tetragonal B4As3P (I-42m)
functional: r²SCAN
E_f: -0.19 eV atom⁻¹

manganotapiolite (manganese tantalate)
functional: HSE
E_f: -2.77 eV atom⁻¹

cubic Sc3InO6 (Ia-3)
functional: r²SCAN
E_f: -3.33 eV atom⁻¹

cubic MgNi2Sn (Fm-3m)
functional: HSE
E_f: -0.33 eV atom⁻¹